## Mg₂SiSe₄ (Fd3̄m)
r²SCAN results
average volume per atom: 22.2 Å3/atom

## LaGa₃Al (I4mm)
r²SCAN results
min. optical phonon freq. at Γ (imag. as negative): 68.22 1/cm

## Ba₂IrZnN (P4/mmm)
rev-vdW-DF2 results
density of electronic states g(E) within roughly 0.2 eV on either side of the Fermi level: 0.482 states/eV per atom

## Te (P3121), +0.5% uniaxial strain along [0001]
HSE06 results
calculated electronic band gap: 0.96 eV
expt.: unstrained Te (P3121): band gap = 0.33 eV (298 K)

## PdAlO₂ (P6₃/mmc)
HSE06 results
remark: doubtful: it includes the strain energy of another functional's geometry
formation enthalpy: -2.15 eV atom⁻¹

## ZrRuNiMg (F4̄3m)
BEEF-vdW results
formation enthalpy: -0.37 eV atom⁻¹

## SrPb2Te3 (P-3m1)
rev-vdW-DF2 results
average volume per atom: 36.5 Å3/atom

## K₄IBrCl₂F₄ (Amm2), -4.5% biaxial strain in the (001) plane
r²SCAN results
first-shell Cl bond distance (max.): 2.804 Å
strain perpendicular to the (001) plane: 7.390 %

## KPbTlBr₆ (P312)
LDA results
calculated electronic band gap: 1.25 eV

## GaTaSe4 (P2/c)
LDA results
remark: doubtful: it includes the strain energy of another functional's geometry
formation enthalpy: -0.50 eV atom⁻¹

## Hf2TiTaN (P4/mmm)
SevenNet-0 (machine-learned potential) results
formation enthalpy: -0.64 eV atom⁻¹

## Ga3AsBi2 (P3m1)
PBEsol results
density of electronic states g(E) within roughly 0.2 eV on either side of the Fermi level: 0.124 states/eV per atom